With r2SCAN, we obtain for an O atom (bonded to 1 In and 2 Ga; 3.75 Å from the defect) at an O vacancy (charge +2; the missing O was bonded to 1 Ga and 2 Zn; nearest metals Ga at 2.0 Å, Zn at 2.1 Å, Zn at 2.7 Å, Ga at 3.1 Å and Ga at 3.1 Å) in amorphous InGaZnO4 (cooled at 3 K/ps) (remark: not checked against measurements; a learned potential made the glass; the structure isn't a minimum in HSE06; includes a lasting rearrangement of the glass; without the cell's charged background, about 0.2 eV higher per unit of positive charge; with the core hole its sign may differ) an initial-state contribution to the O 1s binding energy shift from the average over O atoms in the defect-free film of -0.20 eV and an initial-state contribution to the O 1s binding energy shift, referenced to the same atom with no defect present of -0.22 eV.